Simulation summary

According to DFT (r2SCAN), orthorhombic In₂CoIO₈ in Cmmm, no. 65 has an a-axis hole effective mass of 0.81 mₑ, a c-axis hole mass mh,c of 17 mₑ and a hole effective mass along the b axis of 33 mₑ.